| Crystal | Symmetry | System | Functional | Result |
|---|---|---|---|---|
| Nb3Ir | Pm-3n | - | WC | electronic density of states near the Fermi level (within about 0.4 eV) 0.773 states/eV per atom |
| FeYb2S4 | I4_1/amd | Al dopant on a Fe site, 1/4 substitution | DFT (PBEsol) | a 7.558 angstrom; cell parameter along the c axis 10.69 angstrom; mean distance between the dopant and its 4 nearest neighbours 2.285 angstrom; atomic volume change ΔΩ/Ω0 0.449 % |
| L12 TiIr3 | Pm-3m | (311) surface, 6.9 Å film | vdW-DF-C09 | E_vac − EF 4.4 eV |
| CuRh3 | R-3m | (11-20) face, 5.3 Å thick film | DFT (PBEsol) | theoretical band gap 0.0 eV |